DFT results

Compound; Space group; Case; Theory; Absorption cross-section at the first C K-edge peak with a full core hole [Mb]
hexagonal Al1 C2 Cr3; P6_3/mmc; element: C, hole: whole; r2SCAN, with a whole hole; 3.019